* Al-N bond breaking by H3PO4(aq) in AlN modeled as an AlF2(H2O)-NHAl(OH)2(H2O) cluster, 1 M etchant, 3 more waters treated explicitly, bond from the metal to the incoming group forms first: ωB97M-V/SMD//B3LYP-D4 (remark: this method missed its lab check; rough, as its top isn't a saddle; the metal has fewer neighbors than in many solids, so may react far more easily than its film; the metal may hold too few waters; ωB97M-V's barriers on metals are below measured ones; forms with a further bridge, which can be much lower, were left out) Gibbs energy barrier at 25 °C (largest rise from the reactants or any minimum reached first) 55.8 kJ/mol, log10 of the Eyring rate per bond in s⁻¹ (25 °C, 1 mol/L of etchant) 3.0
* the aqueous cleavage of the Si-Ge bond of Si(GeH3)2(OH)-GeH3 (a cluster model of SiGe) by water (helped by NH3), 3 further explicit waters, etchant at 1 mol/L, direct path with no adduct: LC-ωPBE-D3(BJ)/SMD//B3LYP-D4 (remark: this method missed its lab check; ωB97M-V's barriers for Ge and SiGe are far above those from measured etch rates) Gibbs energy barrier at 25 °C (largest rise from the reactants or any minimum reached first) 60.3 kJ/mol, log10 of the Eyring rate per bond in s⁻¹ (25 °C, 1 mol/L of etchant) 2.2
* B-O bond cleavage in the borosilicate glass cluster model B(OH)F-OSi(OH)3 by two HF molecules in aqueous solution, 3 additional explicit water molecules, 1 M preassociated etchant, associative pathway: ωB97M-V/C-PCM//B3LYP-D4 (remark: this method missed its lab check; rough, as its top isn't a saddle; a lower path may exist) Gibbs energy barrier at 25 °C (largest rise from the reactants or any minimum reached first) 49.2 kJ/mol, log10 of the Eyring rate per bond in s⁻¹ (25 °C, 1 mol/L of preassociated etchant) 4.2
* HF2⁻-induced splitting of the Ti–N bond in the oxidized titanium nitride surface model TiF3-NH2 under aqueous conditions, 1 M etchant, 3 extra explicit solvent waters, competing path to the lowest found, bond from metal to incoming group forms first: ωB97M-V/C-PCM//B3LYP-D4 (remark: this method missed its lab check; the metal has fewer neighbors than in many solids, so may react far more easily than its film; the metal may hold too few waters; ωB97M-V's barriers on metals are below measured ones) Gibbs energy barrier at 25 °C (largest rise from the reactants or any minimum reached first) 57.1 kJ/mol
* the aqueous cleavage of the Ta-O bond of TaO(OH)2-OTaO(OH)2 (a cluster model of Ta2O5) by HF2⁻, 1 further explicit water, etchant at 1 mol/L, a path on which the metal first binds the new group: PBE0-D3(BJ)/SMD//B3LYP-D4 (remark: this method missed its lab check; the metal has fewer neighbors than in many solids, so may react far more easily than its film; the metal may hold too few waters; with so few waters the barrier may be far off; ωB97M-V's barriers on metals are below measured ones; forms with a further bridge, which can be much lower, were left out) Gibbs energy barrier at 25 °C (largest rise from the reactants or any minimum reached first) 53.0 kJ/mol, log10 of the Eyring rate per bond in s⁻¹ (25 °C, 1 mol/L of etchant) 3.5
* the aqueous oxidation of the Ge-Si bond of GeH3-SiH3 (a cluster model of SiGe) by ClO⁻, 3 further explicit waters, etchant at 1 mol/L, an alternative to the lowest path found, multistep oxidation: LC-ωPBE-D3(BJ)/SMD//B3LYP-D4 (remark: this method missed its lab check; the vibrations don't confirm a saddle; only the oxidant's O transfer was searched, and its Cl transfer may be much faster; ωB97M-V's barriers for Ge and SiGe are far above those from measured etch rates) Gibbs energy barrier at 25 °C (largest rise from the reactants or any minimum reached first) 85.6 kJ/mol
* aqueous Si(OH)3-OSi(NH2)3 + H3PO4 reaction (Si–O cleavage, silicon oxynitride cluster model), 3 additional explicit water molecules, 1 M etchant, associative mechanism: ωB97M-V/C-PCM//B3LYP-D4 (remark: this method missed its lab check) Gibbs energy barrier at 25 °C (largest rise from the reactants or any minimum reached first) 71.1 kJ/mol, log10 of the Eyring rate per bond in s⁻¹ (25 °C, 1 mol/L of etchant) 0.3
* Si–H oxidation in Si(SiH3)3–H (Si cluster model) by CH3CO3H(aq), one-step oxidation, [etchant] = 1 M, 3 extra explicit H2O: r2SCAN-D4/SMD//B3LYP-D4 (remark: this method missed its lab check; another saddle is lower in this method) Gibbs energy barrier at 25 °C (largest rise from the reactants or any minimum reached first) 95.1 kJ/mol, log10 of the Eyring rate per bond in s⁻¹ (25 °C, 1 mol/L of etchant) -3.9
* the aqueous cleavage of the Si-Sb bond of SiF3-SbH2 (a cluster model of antimony-doped silicon) by OH⁻, 3 further explicit waters, etchant at 1 mol/L, associative path: ωB97M-V/C-PCM//B3LYP-D4 (remark: this method missed its lab check) Gibbs energy barrier at 25 °C (largest rise from the reactants or any minimum reached first) 44.3 kJ/mol, log10 of the Eyring rate per bond in s⁻¹ (25 °C, 1 mol/L of etchant) 5.0
* reaction SiH2(SiH3)-SiH3 + F⁻ (Si-Si cleavage, aqueous, Si cluster model), 2 additional explicit water molecules, 1 M etchant, associative mechanism: ωB97M-V/SMD//B3LYP-D4 (remark: this method missed its lab check; rough, as its top isn't a saddle) Gibbs energy barrier at 25 °C (largest rise from the reactants or any minimum reached first) 80.7 kJ/mol, log10 of the Eyring rate per bond in s⁻¹ (25 °C, 1 mol/L of etchant) -1.3, log10 of the second-order Eyring rate constant per bond in L mol⁻¹ s⁻¹ (25 °C, dilute limit) -1.3
* two-HF pathway for Si–N cleavage of the silicon nitride model cluster SiF3-N(SiH3)2 in water, explicit solvation by 3 extra waters, 1 molar etchant in preassociated form, associative channel, distinct from the lowest channel identified: ωB97M-V/C-PCM//B3LYP-D4 (remark: this method missed its lab check; ωB97M-V's Si-N barriers are far below those from measured etch rates) Gibbs energy barrier at 25 °C (largest rise from the reactants or any minimum reached first) 51.4 kJ/mol
* In-O bond breaking by H2SO4(aq) in In2O3 modeled as an In(OH)2(H2O)-OIn(OH)2(H2O) cluster, extra explicit H2O: 3, etchant: 1 M and pre-associated, path: alternative to the lowest found, first step: metal binds the incoming group: ωB97M-V/C-PCM//B3LYP-D4 (remark: this method missed its lab check; the metal has fewer neighbors than in many solids, so may react far more easily than its film; the metal may hold too few waters; ωB97M-V's barriers on metals are below measured ones; forms with a further bridge, which can be much lower, were left out) Gibbs energy barrier at 25 °C (largest rise from the reactants or any minimum reached first) 75.0 kJ/mol
* the aqueous cleavage of the Sc-O bond of Sc(OH)F(H2O)-OSc(OH)2(H2O) (a cluster model of Sc2O3) by H3PO4, 3 further explicit waters, etchant at 1 mol/L, an alternative to the lowest path found, a path on which the metal first binds the new group: r2SCAN-D4/SMD//B3LYP-D4 (remark: this method missed its lab check; the metal has fewer neighbors than in many solids, so may react far more easily than its film; the metal may hold too few waters; ωB97M-V's barriers on metals are below measured ones; forms with a further bridge, which can be much lower, were left out) Gibbs energy barrier at 25 °C (largest rise from the reactants or any minimum reached first) 43.9 kJ/mol
* aqueous cleavage of the Si-O bond of Si(OH)2F-OH by F⁻ with NH4⁺, explicit solvation by 3 extra waters, 1 molar etchant in preassociated form, associative channel, distinct from the lowest channel identified: ωB97M-V/C-PCM//B3LYP-D4 (remark: this method missed its lab check) Gibbs energy barrier at 25 °C (largest rise from the reactants or any minimum reached first) 46.2 kJ/mol
* the aqueous cleavage of the V-O bond of VO(OH)2-OVO(OH)2 (a cluster model of V2O5) by water, 3 further explicit waters, in pure water, hydrolysis: PBE0-D3(BJ)/SMD//B3LYP-D4 (remark: this method missed its lab check; the metal has fewer neighbors than in many solids, so may react far more easily than its film; the metal may hold too few waters; ωB97M-V's barriers on metals are below measured ones; forms with a further bridge, which can be much lower, were left out) Gibbs energy barrier at 25 °C (largest rise from the reactants or any minimum reached first) 56.1 kJ/mol, log10 of the Eyring rate per bond in s⁻¹ (25 °C, in pure water) 3.0
* the aqueous cleavage of the Si-C bond of Si(OSiH3)2(OH)-CH3 (a cluster model of a low-k organosilicate) by H3PO4, 3 further explicit waters, etchant at 1 mol/L, a second alternative to the lowest path found, dissociative path: LC-ωPBE-D3(BJ)/SMD//B3LYP-D4 (remark: this method missed its lab check; rough, as a constrained structure stands in for a saddle) Gibbs energy barrier at 25 °C (largest rise from the reactants or any minimum reached first) 194.7 kJ/mol
* the aqueous cleavage of the Si-Si bond of Si(SiH3)F2-SiH3 (a cluster model of silicon) by OH⁻, 4 further explicit waters, etchant at 1 mol/L, associative path: DLPNO-CCSD(T)/CBS//B3LYP-D4 plus ωB97M-V/SMD solvation (remark: this method missed its lab check) Gibbs energy barrier at 25 °C (largest rise from the reactants or any minimum reached first) 39.4 kJ/mol, log10 of the Eyring rate per bond in s⁻¹ (25 °C, 1 mol/L of etchant) 5.9
* the aqueous cleavage of the Si-N bond of Si(NH2)2(OH)-NH2 (a cluster model of silicon nitride) by water (helped by NH3), 3 further explicit waters, etchant at 1 mol/L, an alternative to the lowest path found, associative path: ωB97M-V/C-PCM//B3LYP-D4 (remark: this method missed its lab check; ωB97M-V's Si-N barriers are far below those from measured etch rates) Gibbs energy barrier at 25 °C (largest rise from the reactants or any minimum reached first) 73.3 kJ/mol
* cleavage of the Ge–Si bond by aqueous OH⁻ in the GeH2(SiH3)-SiH3 cluster model of SiGe, no extra explicit waters, [etchant] = 1 mol/L, direct path with no adduct formed: LC-ωPBE-D3(BJ)/SMD//B3LYP-D4 (remark: this method missed its lab check; with so few waters the barrier may be far off; ωB97M-V's barriers for Ge and SiGe are far above those from measured etch rates) Gibbs energy barrier at 25 °C (largest rise from the reactants or any minimum reached first) 86.6 kJ/mol, log10 of the Eyring rate per bond in s⁻¹ (25 °C, 1 mol/L of etchant) -2.4
* aqueous-phase rupture of the Si–O linkage in Si(OH)F2-OSi(OH)3, a cluster mimicking SiO2, by OH⁻ in the presence of N(CH3)4⁺, 3 additional explicit water molecules, 1 M preassociated etchant, associative pathway: r2SCAN-D4/SMD//B3LYP-D4 (remark: this method missed its lab check) Gibbs energy barrier at 25 °C (largest rise from the reactants or any minimum reached first) 64.9 kJ/mol, log10 of the Eyring rate per bond in s⁻¹ (25 °C, 1 mol/L of preassociated etchant) 1.4
* aqueous cleavage of the Si-H bond of Si(OH)-H on an edge of a ten-atom cage cut from silicon and capped with H, as on a (100) face (a cluster model of silicon) by HF2⁻ with NH4⁺, explicit solvation by 3 extra waters, 1 molar etchant in preassociated form, associative channel, distinct from the lowest channel identified: r2SCAN-D4/SMD//B3LYP-D4 (remark: this method missed its lab check; rough, as a constrained structure stands in for a saddle) Gibbs energy barrier at 25 °C (largest rise from the reactants or any minimum reached first) 83.1 kJ/mol
* cleavage of the Si–O bond by aqueous HF2⁻ in the Si(OH)2F-OSiH3 cluster model of SiO2, 2 additional explicit water molecules, 1 M etchant, associative mechanism: r2SCAN-D4/SMD//B3LYP-D4 (remark: this method missed its lab check; rough, as its top isn't a saddle) Gibbs energy barrier at 25 °C (largest rise from the reactants or any minimum reached first) 25.2 kJ/mol, log10 of the Eyring rate per bond in s⁻¹ (25 °C, 1 mol/L of etchant) 8.4
* cleavage of the Ge–Si bond by aqueous F⁻ in the GeH2F-SiH3 cluster model of SiGe, 3 extra explicit H2O, [etchant] = 1 M, associative alternative to the lowest pathway found: r2SCAN-D4/SMD//B3LYP-D4 (remark: this method missed its lab check; rough, as a constrained structure stands in for a saddle; ωB97M-V's barriers for Ge and SiGe are far above those from measured etch rates) Gibbs energy barrier at 25 °C (largest rise from the reactants or any minimum reached first) 144.7 kJ/mol
* germanium–fluorine bond cleavage in Ge(OH)3-F by H3PO4 under aqueous conditions, 3 additional explicit water molecules, 1 M etchant, associative mechanism: r2SCAN-D4/SMD//B3LYP-D4 (remark: this method missed its lab check) Gibbs energy barrier at 25 °C (largest rise from the reactants or any minimum reached first) 43.3 kJ/mol, log10 of the Eyring rate per bond in s⁻¹ (25 °C, 1 mol/L of etchant) 5.2
* aqueous oxidation of the Si-B bond of SiH2(OH)-BH3⁻ (a cluster model of boron-doped silicon) by H2O2 with HF, one-step oxidation by 1 molar preassociated etchant with 3 added explicit waters: LC-ωPBE-D3(BJ)/SMD//B3LYP-D4 (remark: this method missed its lab check; another of the molecules may react from a side branch more easily; B3LYP-D4 and ωB97M-V disagree, so the saddle may be misplaced) Gibbs energy barrier at 25 °C (largest rise from the reactants or any minimum reached first) 160.5 kJ/mol, log10 of the Eyring rate per bond in s⁻¹ (25 °C, 1 mol/L of preassociated etchant) -15.3
* Ge–O bond-breaking reaction in acid hydrolysis of SiGe oxide with H3O⁺(aq), modeled by the Ge(OH)F2-OSiH3 cluster, 3 additional explicit water molecules, 1 M etchant, associative mechanism: r2SCAN-D4/SMD//B3LYP-D4 (remark: this method missed its lab check; probably too high, as the hydronium must stay beside the bond) Gibbs energy barrier at 25 °C (largest rise from the reactants or any minimum reached first) 45.7 kJ/mol, log10 of the Eyring rate per bond in s⁻¹ (25 °C, 1 mol/L of etchant) 4.8
* aqueous cleavage of the Si-O bond of Si(C(CH3)3)(CH3)2-OSiH3 (a cluster model of a silylated oxide or low-k film) by HF, direct reaction in 1 M etchant without forming an adduct, 3 extra explicit solvent waters: ωB97M-V/SMD//B3LYP-D4 (remark: this method missed its lab check) Gibbs energy barrier at 25 °C (largest rise from the reactants or any minimum reached first) 118.4 kJ/mol, log10 of the Eyring rate per bond in s⁻¹ (25 °C, 1 mol/L of etchant) -7.9, log10 of the second-order Eyring rate constant per bond in L mol⁻¹ s⁻¹ (25 °C, dilute limit) -7.9
* oxidation of the Si-Si bond in the SiF3-Si(SiH3)2GeH3 cluster (a model for SiGe) by CH3C(O)OOH in aqueous medium, 3 additional explicit water molecules, 1 M etchant, stepwise oxidation: ωB97M-V/SMD//B3LYP-D4 (remark: this method missed its lab check) Gibbs energy barrier at 25 °C (largest rise from the reactants or any minimum reached first) 42.8 kJ/mol, log10 of the Eyring rate per bond in s⁻¹ (25 °C, 1 mol/L of etchant) 5.3, log10 of the second-order Eyring rate constant per bond in L mol⁻¹ s⁻¹ (25 °C, dilute limit) 5.3
* breaking of the silicon-silicon bond in SiH(SiH3)F-SiH3 (a molecular model of silicon) by the OH⁻ ion in water, 3 additional explicit water molecules, 1 M etchant, associative mechanism: r2SCAN-D4/SMD//B3LYP-D4 (remark: this method missed its lab check) Gibbs energy barrier at 25 °C (largest rise from the reactants or any minimum reached first) 26.3 kJ/mol, log10 of the Eyring rate per bond in s⁻¹ (25 °C, 1 mol/L of etchant) 8.2
* cleavage of the Ti–O bond by aqueous F⁻ in the Ti(OH)3-OTi(OH)3 cluster model of TiO2, etchant at 1 mol/L, no additional explicit waters, path with prior binding of the new group to the metal: ωB97M-V/C-PCM//B3LYP-D4 (remark: this method missed its lab check; the metal has fewer neighbors than in many solids, so may react far more easily than its film; the metal may hold too few waters; with so few waters the barrier may be far off; ωB97M-V's barriers on metals are below measured ones; forms with a further bridge, which can be much lower, were left out) Gibbs energy barrier at 25 °C (largest rise from the reactants or any minimum reached first) 47.7 kJ/mol, log10 of the Eyring rate per bond in s⁻¹ (25 °C, 1 mol/L of etchant) 4.4
* Si-O bond breaking by H3PO4(aq) in SiO2 modeled as a Si(OSiH3)2(OCH3)-OSiH3 cluster, 3 additional explicit water molecules, 1 M etchant, associative mechanism: r2SCAN-D4/SMD//B3LYP-D4 (remark: this method missed its lab check; a lower path may exist) Gibbs energy barrier at 25 °C (largest rise from the reactants or any minimum reached first) 73.0 kJ/mol, log10 of the Eyring rate per bond in s⁻¹ (25 °C, 1 mol/L of etchant) 0.0
* oxidation of the Ge-Ge bond in the GeH(OH)2-GeH3 cluster (a model for germanium) by H2O2 in the presence of NH3 in aqueous medium, 3 extra waters included explicitly, relative to the preassociated etchant at 1 M, multistep oxidation path: ωB97M-V/SMD//B3LYP-D4 (remark: this method missed its lab check; ωB97M-V's barriers for Ge and SiGe are far above those from measured etch rates) Gibbs energy barrier at 25 °C (largest rise from the reactants or any minimum reached first) 109.5 kJ/mol, log10 of the Eyring rate per bond in s⁻¹ (25 °C, 1 mol/L of preassociated etchant) -6.4